According to r²SCAN on HSE06 geometries, Sc on Hf's site next to Si on Hf's site in HfO2 [Pca21] (charge 0, spin 1/2, about C1 symmetry, nucleus: O with 1 Si at 1.77 Å, 1 Sc at 2.57 Å and 1 Hf at 2.65 Å, with the most spin) (remark: a lower, rearranged state exists; the electron may be partly the host's own; in a test radical the isotropic part was over 25% off the all-electron value) has a ¹⁷O hyperfine coupling (Axx + Ayy + Azz)/3 of -94.8 MHz and an anisotropic ¹⁷O hyperfine coupling constant b (A∥ = a + 2b) of -114 MHz.
At the PBEsol on HSE06 geometries level, the Ga–Cu complex (Ga_Al–Cu_i) in α-alumina [No. 167] (charge +3, spin 1, about C1 symmetry, nucleus: O with 4 Al at 1.91 to 2.13 Å and 1 Cu at 1.92 Å, 1.92 Å from the atom with the most spin) shows a ¹⁷O hyperfine coupling (Axx + Ayy + Azz)/3 of -15.0 MHz, an anisotropic ¹⁷O hyperfine coupling constant b (A∥ = a + 2b) of -14.4 MHz, a ¹⁷O quadrupole coupling constant of -3.29 MHz and a N↑ − N↓ in the atom's Voronoi cell of 0.162 electrons.
At the PBEsol on HSE06 geometries level, the Mg–O complex (Mg_Si–O_C) in 4H-silicon carbide [No. 186] (4H polytype, charge +1, spin 1/2, on the hexagonal site of C and the quasi-cubic site of Si, about C1 symmetry, nucleus: O with 3 Si at 1.91 to 1.92 Å and 1 Mg at 2.09 Å, part of the defect, 3.49 Å from the atom with the most spin) shows a ¹⁷O hyperfine coupling (Axx + Ayy + Azz)/3 of 0.75 MHz, an anisotropic ¹⁷O hyperfine coupling constant b (A∥ = a + 2b) of -0.58 MHz, a ¹⁷O quadrupole coupling constant of 4.53 MHz and a N↑ − N↓ in the atom's Voronoi cell of 0.003 electrons.
According to HSE06, the Si–W complex (Si_Hf–W_Hf) in HfZrO4 (HZO) [No. 7] (polar orthorhombic phase, Hf and Zr in alternate (001) planes, charge 0, spin 1, about C1 symmetry, nucleus: O with 1 W at 2.08 Å, 2 Zr at 2.15 to 2.23 Å and 1 Hf at 2.24 Å, 2.08 Å from the atom with the most spin) has a ¹⁷O hyperfine coupling (Axx + Ayy + Azz)/3 of 1.57 MHz, an anisotropic ¹⁷O hyperfine coupling constant b (A∥ = a + 2b) of 1.99 MHz, a N↑ − N↓ in the atom's Voronoi cell of 0.064 electrons and a Np↑ − Np↓ in the atom's PAW sphere of 0.013 electrons.